Q: What does HSE06 on r2SCAN geometries give for a Zn atom (bonded to 4 O; 3.60 Å from the defect) at interstitial H (charge -1; as a hydroxyl; nearest metals Zn at 2.2 Å, Zn at 2.3 Å, Zn at 2.3 Å, Zn at 2.4 Å and Zn at 2.5 Å) in non-crystalline Ga-Zn oxide of metal composition Ga:Zn = 1:5 (remark: such values missed their lab check; a learned potential made the glass; it may ionize in a larger cell; metals trap two of the electrons, and in HSE06 such forms are almost never as stable as charge +1)?
A: The C_Q (e²qQ/h) of ⁶⁷Zn is -24.6 MHz.

Task: estimate the DD-r2SCAN result for F on O's site next to Sc on Zr's site in monoclinic ZrO2 (P21/c) (in its lowest form at each charge) (remark: the supercell may bias an open shell's anisotropy; not checked against measurements).
Answer: lowest diagonal component of the elastic dipole tensor in its principal axes, for charge state +1 and a Fermi level at the valence band edge (positive if it swells the crystal) -1.6 eV, median eigenvalue of Pij for q = +1 and EF = Ev (positive = lattice expansion) 0.0 eV and maximum eigenvalue of the elastic dipole tensor Pij for q = +1 and EF = E_VBM (positive = expansive) 0.7 eV

Q: What does r2SCAN+rVV10//rev-vdW-DF2 give for CHCC* decomposition to CH* and C2* over the N-terminated (10-11) facet of epsilon-TaN (remark: not checked against measurements)?
A: The reaction energy at infinite separation of the adsorbed species is -0.88 eV.

Task: estimate the r2SCAN+rVV10 result for the reaction PbBr* + F* + HBr(g) → PbBr2* + HF(g) at a top Pb atom (originally bonded to 7 F) on (111) face of β-PbF₂ (1.35 nm² slab cell) (remark: not checked against measurements; may include a rearrangement of the surface).
Answer: ΔE_rxn for the ligand-uptake step -0.69 eV

Task: estimate the B3LYP-D4/C-PCM result for the third transition state in the aqueous cleavage of the Hf-N bond of HfF3-NH2 (a cluster model of the oxidised surface of a nitride of Hf) by H2O2 (keeping its O-O bond) (3 further explicit waters, etchant at 1 mol/L, a path on which the metal first binds the new group; at this point: Hf-N breaks and H transfer).
Answer: hafnium–nitrogen separation along the bond to the leaving group 2.891 Å and modulus of the imaginary frequency ωi 189 cm^-1

Q: What does HSE06 on r2SCAN geometries give for an O atom (neighbours Zn at 2.00 Å (which has 5 O), Zn at 2.02 Å (4 O), Zn at 2.16 Å (5 O), In at 2.18 Å (5 O); 2.75 Å from the defect) at an O vacancy (charge 0; the missing O was bonded to 3 In; nearest metals In at 1.8 Å, In at 1.9 Å, In at 2.2 Å, Zn at 3.4 Å and Zn at 3.5 Å) in non-crystalline In-Zn oxide of metal composition In:Zn = 5:1 (remark: such values missed their lab check; a learned potential made the glass; it may ionize in a larger cell; includes a lasting rearrangement of the glass; the sign means little, as η is near 1)?
A: The nuclear quadrupole coupling constant C_Q of ¹⁷O is -2.27 MHz and the EFG asymmetry parameter η is 0.84.

Task: estimate the r2SCAN+rVV10 result for O-deficient, Ga-doped monoclinic Hf₀.₂₅Zr₀.₇₅O₂ (P21/c), 6.25% of cation sites holding Ga and 1.56% of O sites empty for charge neutrality (unstressed, disorder represented by a single Zr₂₃Hf₇Ga₂O₆₃ quasirandom cell).
Answer: crystal density 6.716 g/cm3 and effective frequency of the polar phonons 345 cm^-1

Q: What does HSE06 give for the point defect Al_Ge in hexagonal germanium(IV) oxide (M_tot = 1 μ_B at q = 0, M_tot = 0 μ_B at q = -1) (remark: such values missed their lab check)?
A: The lattice relaxation energy in charge state 0, starting from the relaxed structure of charge state -1 is 0.81 eV, the SHR in charge state 0, from the geometry of charge state -1 is 21, the ħΩ (charge 0, 0/-1 configuration coordinate) is 29 meV, the lattice relaxation energy in charge state -1, starting from the relaxed structure of charge state 0 is 1.31 eV, the SHR in charge state -1, from the geometry of charge state 0 is 30 and the ħΩ (charge -1, 0/-1 configuration coordinate) is 38 meV.

Task: estimate the RPBE result for Zr diffusion along the Σ5 (310)[001] symmetric tilt grain boundary in bcc Mo (remark: the same calculation in r2SCAN missed its lab check).
Answer: Zr_Mo–V_Mo pair migration barrier along [001] 2.40 eV and Zr_Mo–V_Mo pair migration barrier along [1-30] 2.54 eV

Q: What does PBEsol on HSE06 geometries give for the (Hᵢ–Ga_Sn) defect complex in rutile tin(IV) oxide (P4₂/mnm) (charge +1, spin 1/2, about C1 symmetry, nucleus: H with 1 O at 0.98 Å, part of the defect, 2.45 Å from the atom with the most spin)?
A: The isotropic hyperfine constant a of the ¹H nucleus is 0.84 MHz, the electron–nuclear dipolar coupling A_dip of ¹H (A∥ = A_iso + 2A_dip) is 2.30 MHz and the local spin population from Voronoi analysis is 0.001 electrons.

Q: What does TASK on r2SCAN geometries give for In₂O₃:Sb (Ia-3, [Sb] = 4.8×10²⁰ cm⁻³, 1.56% of In sites) (ordered array of neutral impurities, 6 nearest-neighbor O, pure host's r2SCAN lattice, spin-orbit coupling neglected) (remark: the same calculation in HSE06 missed its lab check)?
A: The calculated doping-induced band gap change between the host-like band edges is -0.141 eV.

Q: What does LAK on r2SCAN geometries give for a Ga atom (bonded to 4 O; 3.37 Å from the defect) at interstitial H (charge -1; as H on metal; nearest metals Zn at 1.7 Å, Ga at 1.7 Å, Ga at 2.8 Å, Ga at 3.0 Å and Ga at 3.4 Å) in non-crystalline Ga-Zn oxide of metal composition Ga:Zn = 2:1 (remark: such values missed their lab check; a learned potential made the glass; usually not the lowest form at this charge)?
A: The ⁷¹Ga QCC (C_Q) is 7.3 MHz.

Q: What does DD-PBE0 on HSE06 geometries give for the (W_Hf–Ba_Hf) defect complex in monoclinic hafnium(IV) oxide (P2₁/c) (charge -1, spin 1/2, about C1 symmetry, nucleus: Hf with 7 O at 2.04 to 2.30 Å, 3.4 Å from the atom with the most spin)?
A: The local spin population from Voronoi analysis is 0.006 electrons.

Task: estimate the RPBE on r2SCAN geometries result for silicon diffusion via vacancies in orthorhombic titanium monosilicide (Pnma) (self-diffusion, b shortest and a longest axis (b < c < a), element-rich conditions fixed by the pure elements or spontaneous vacancies, secondary phases disregarded) (remark: the same calculation in r2SCAN missed its lab check; diffusion in real samples may be far faster).
Answer: diffusion activation energy at the equilibrium vacancy concentration under Ti-rich conditions 3.71 eV and diffusion activation energy at the equilibrium vacancy concentration under Si-rich conditions 5.19 eV

Q: What does HSE06 on r2SCAN geometries give for an H atom (of a hydroxyl; nearest O at 0.968 and 2.15 Å; its O has Ga at 1.90 Å (which has 3 O), Ga at 1.97 Å (5 O)) at interstitial H (charge -1; as a hydroxyl; nearest metals Ga at 2.4 Å, Ga at 2.5 Å, Zn at 2.8 Å, Ga at 2.9 Å and Ga at 3.0 Å) in amorphous Ga-Zn oxide (Ga:Zn = 5:1) (remark: such values missed their lab check, which had only other elements; a learned potential made the glass; metals trap two of the electrons; includes a lasting rearrangement of the glass)?
A: The ²H C_Q is 0.289 MHz and the EFG asymmetry parameter η is 0.05.

Task: estimate the r2SCAN+rVV10 result for the reaction Si-O + CH3OH → Si-OCH3 + H-O of one molecule with one Si-O bond in amorphous silicon oxycarbide with 9% C and no H (modelled as Si42C10O64) (at one 1.67 Å bond picked for a low transition state, with the attacked Si bonded to 4 O, and the leaving O to 2 Si at an angle of 158° to the bond) (remark: the glass is a bond-switching model).
Answer: ΔE_ZPE at the TS (vs. free gas + empty glass) 0.01 eV and zero-point energy correction to the reaction energy (relative to the free gas and the empty glass) 0.06 eV

Q: What does harmonic transition-state theory on rev-vdW-DF2 give for the reaction Ir(cod)(Cp)* → Ir(cyclo[CCHCHCHCH])(cod)* + H* on Ir(211) precovered with 5.5 H per nm² (1.82 nm² cell, cod: 1,5-cyclooctadiene) (remark: this method missed its lab check on clean surfaces' barriers; the barrier may be far too high, as the path may not begin at the reactant's lowest pose; may be too fast, as any rise to the separated fragments isn't counted)?
A: The log10(reaction probability per collision from the gas) at 300 °C, site blocking by the layer ignored is 0.0.

Task: estimate the r2SCAN ΔSCF on r2SCAN+rVV10 geometries result for a W atom (in C5O5W; bonded to 5 C, and to O of the surface) of the adsorbed product of the step W(CO)6 → W(CO)5* + CO on α-cristobalite SiO₂(101) with 4.9 Q³ silanols/nm² (adsorbed at an areal density of 0.61/nm²) (remark: its lab check passed, but had no case like this; its calibration, in a metal, may not carry over; the product may have lower forms; less sure for a transition metal in a compound).
Answer: EB(W 4f7/2) (adsorbate-free surface E_vac = 0, calibrated to one experimental line) 37.14 eV

Q: What does optB88-vdW//rev-vdW-DF2 give for Al(N(CH3)2)2(acac) adsorbed on Al-terminated NiAl(100) (acac: acetylacetonate) (remark: the same calculation in rev-vdW-DF2 missed its lab check)?
A: The adsorption energy, with more negative values meaning stronger binding is -4.27 eV and the formation energy relative to Al(s), CH₄(g), H₂O(g), NH₃(g) and H₂(g) is 2.06 eV.

Q: What does r²SCAN give for 3C-SiC:V (F-43m, [V] = 3.0×10²¹ cm⁻³, 6.25% of Si sites) (periodic array of neutral dopants, at the undoped r2SCAN lattice, a competing form, site symmetry -43m) (remark: not checked against measurements)?
A: The energy above the ground-state defect configuration with -42m site symmetry is 0.12 eV, the mean radius R1 of the first coordination shell of V is 1.962 Å, the shift of V away from its nominal lattice site is 0.00 Å and the magnetic moment per impurity atom is 1 μ_B.

Task: estimate the rev-vdW-DF2//r2SCAN+rVV10 result for NO adsorbed on a free monolayer of WSe2 (coverage 0.66 per nm², intact) (remark: not checked against measurements).
Answer: Ead (negative values indicate attraction to the surface) -0.13 eV

Q: What does HISS give for V_N + F near the HfO₂/GaN(0001) interface (in the GaN, 1.5 Å away from interface 1 with HfO₂, gallium face (0001)) (remark: one site in one model; a metastable level in HSE06; includes a wider rearrangement of the stack; the same calculation in HSE06 missed its lab check)?
A: The (+2/+1) charge transition level above the VBM of GaN is 3.39 eV.

Task: estimate the r2SCAN+rVV10 result for a surface Cu atom (bonded to O; 3.0 Å below the adsorbate-free surface's top heavy atom; one of 3 alike) beside reacted GaEt3 (split into C4H10Ga (on O) and C2H5CuO (with CuO from the slab, with no bond to the surface)) on clean Cu₂O(111) (adsorbed at an areal density of 0.81/nm²) (remark: another termination may be more stable; the surface is metastable, as it has a lower form; includes a rearrangement of the slab; other products may be lower).
Answer: Cu-O bond distance 1.97 Å

Q: What does r²SCAN give for an O atom (bonded to 2 In and 1 Ga; 2.57 Å from the defect) (the higher in shift of 2 such) at interstitial H (charge +1; as a hydroxyl; nearest metals In at 2.7 Å, In at 2.7 Å, In at 2.8 Å, Ga at 3.1 Å and In at 3.5 Å) in amorphous In-Ga oxide (In:Ga = 3:1) (remark: not checked against measurements; a learned potential made the glass; without the cell's charged background, about 0.2 eV higher per unit of positive charge; with the core hole its sign may differ)?
A: The initial-state O 1s core-level binding energy shift relative to the O average in the defect-free film is 0.07 eV and the defect-induced initial-state shift in the O 1s binding energy of the same atom is 0.20 eV.

Task: estimate the rev-vdW-DF2 result for the dissociation of adsorbed SiCl₂I into adsorbed SiClI and Cl on the Si/Ti-terminated Ti₅Si₃(0001) surface (remark: not checked against measurements; the program warned about an electronic state).
Answer: reaction energy at infinite separation of the adsorbed species -1.48 eV

Task: estimate the ωB97X-D3(BJ) result for the post-reaction complex for the gas-phase ligand metathesis Sn(C₂H₅)Cl₃ + Zn(C₂H₅)₂ → Sn(C₂H₅)₂Cl₂ + Zn(C₂H₅)Cl (spin singlet).
Answer: Zn–Cl distance (bond formed in the reaction) 2.20 Å and MBO(Zn–Cl) for the bond formed during the reaction 0.76

Task: estimate the HISS result for the point defect Os_Al in wurtzite aluminium nitride (P6₃mc) (M_tot = 0 μ_B at q = +1, M_tot = 1 μ_B at q = 0) (remark: this method missed its lab check).
Answer: (+1/0) thermodynamic transition level above the valence band edge 3.58 eV and (+1/0) thermodynamic transition level below the conduction band edge 3.03 eV

Q: What does LAK on r2SCAN geometries give for an In atom (bonded to 6 O; 3.81 Å from the defect) at interstitial H (charge +1; as a hydroxyl; nearest metals In at 2.4 Å, In at 2.7 Å, In at 2.7 Å, In at 2.8 Å and In at 2.8 Å) in amorphous-phase In₂O₃ (remark: such values missed their lab check, which had only other elements; a learned potential made the glass)?
A: The ¹¹⁵In nuclear quadrupole coupling constant (C_Q) is 143 MHz.

Q: What does HSE06 on r2SCAN geometries give for a Ga atom (bonded to 4 O; 3.65 Å from the defect) at an O vacancy (charge 0; the missing O was bonded to 3 In; nearest metals In at 1.7 Å, In at 2.0 Å, In at 2.2 Å, In at 3.2 Å and In at 3.3 Å) in non-crystalline In-Ga oxide of metal composition In:Ga = 2:1 (remark: such values missed their lab check; a learned potential made the glass)?
A: The ⁷¹Ga QCC (C_Q) is 10.7 MHz.

Q: What does HSE06 give for Al on C's site next to O on C's site in C (Fd-3m) (charge 0, spin 1/2, about Cs symmetry, nucleus: C with 4 C at 1.53 to 1.55 Å, 2.34 Å from the atom with the most spin)?
A: The smallest-magnitude principal value of the ¹³C hyperfine tensor is 25.4 MHz, the ¹³C hyperfine tensor eigenvalue with the second-largest absolute value is 26.0 MHz, the A(¹³C) principal value (largest in magnitude) is 36.3 MHz and the core spin-polarisation contribution to the ¹³C Fermi contact term is -2.88 MHz.

Task: estimate the PBEsol result for rhombohedral platinum cobaltate (R-3m) (delafossite structure, in shear on (0001) along [0-110], other stresses relaxed).
Answer: shear force per unit deformed area at 38.5% shear strain 28.1 GPa

Task: estimate the LDA result for the ZrSSe-on-ZrSe₂ bilayer, AbC BcA stacked, with the ZrSSe layer ordered Se-Zr-S upward (stacking listed bottom to top, anions in uppercase, layers strained to a common in-plane lattice constant) (remark: not checked against measurements; rough, as the gap is nearly or fully closed).
Answer: interlayer sliding energy measured from the AbC AbC registry 55.85 meV per unit cell, interlayer distance between facing atomic planes 3.040 Å, change in electrostatic potential from the bottom vacuum to the top vacuum 62.8 mV, ω_shear (rigid layers) 7.9 cm^-1 and out-of-plane rigid-layer mode frequency 34.1 cm^-1